rev-vdW-DF2 predicts that BuNH2 adsorbed on bare TiN(100) (coverage 0.86 per nm², intact) (remark: the same calculation in r2SCAN+rVV10 missed its lab check) has an adsorption energy (negative if bound) of -1.19 eV. HSE06-D3//r²SCAN+rVV10 gives SiH2(NMe2)2 adsorbed on amorphous HfO2 with 6.7 OH per nm² (coverage 0.84 per nm², intact) (remark: not checked against measurements; one small patch, and a learned potential made the glass) an adsorption energy (negative if bound) of -1.28 eV. optB88-vdW//rev-vdW-DF2 predicts that Co(EtCp)2 adsorbed on Co(0001) (remark: the same calculation in rev-vdW-DF2 missed its lab check) has an adsorption energy (negative if bound) of -1.83 eV and a formation energy (against Co(s), CH4(g) and H2(g)) of 12.66 eV. rev-vdW-DF2 gives surface-bound AlI3 on aluminum-terminated Al3Ta(110) (remark: this method missed its lab check) an adsorption energy (negative if bound) of -2.66 eV and a formation energy (against Al(s), HI(g) and H2(g)) of -5.38 eV. optB88-vdW//rev-vdW-DF2 gives adsorbed SiH4 on Ir(111) with preadsorbed Si at 7.8 atoms/nm² (1.03 nm² cell) (remark: the same calculation in rev-vdW-DF2 missed its lab check on clean surfaces) an adsorption energy (negative if bound) of -0.27 eV. r²SCAN+rVV10 predicts that SiCl4 adsorbed on bare Ni(100) (coverage 1.04 per nm², intact) (remark: this method missed its lab check; at best metastable, as a reacted form is lower in r2SCAN+rVV10) has an adsorption energy (negative if bound) of -0.71 eV. rev-vdW-DF2 gives Al(CH3CH(CH2)CH3)3 adsorbed on Al-terminated θ-CuAl2(001) precovered with 15.9 Al per nm² (1.83 nm² cell) (remark: this method missed its lab check on clean surfaces; the surface itself rearranges; a bond is so stretched that an adsorbate may be little more than its pieces; an adsorbed state may be short-lived) an adsorption energy (negative if bound) of -1.38 eV. RPBE-D3//r²SCAN+rVV10 gives CH4 adsorbed on the clean MgO(100) surface (coverage 0.71 per nm², intact) an adsorption energy (negative if bound) of -0.23 eV. ωB97M-V//r²SCAN+rVV10 gives SiH3(NiPr2) adsorbed on amorphous SiO2 functionalized with Si-CH3 groups at 4.1 per nm² (coverage 0.69 per nm², intact) (remark: not checked against measurements; one small patch, and a learned potential made the glass) an adsorption energy (negative if bound) of -0.66 eV. ωB97M-V//r²SCAN+rVV10 gives HexSH adsorbed on amorphous Al2O3 with 7.2 OH per nm² (coverage 0.45 per nm², intact) (remark: not checked against measurements; one small patch, and a learned potential made the glass; the surface is metastable, as it has a lower form) an adsorption energy (negative if bound) of -1.13 eV. rev-vdW-DF2 predicts that Ru(acac)3 on the bare molybdenum (110) surface (coverage 0.65 per nm², intact) (remark: the same calculation in r2SCAN+rVV10 missed its lab check; partly dissociated, with a bond stretched by over 18%; at best metastable, as a reacted form is lower in r2SCAN+rVV10) has an adsorption energy (negative if bound) of -6.06 eV. ωB97M-V//r²SCAN+rVV10 predicts that H2O on unpassivated hexagonal La2O3(0001) (coverage 0.83 per nm², intact) has an adsorption energy (negative if bound) of -0.66 eV.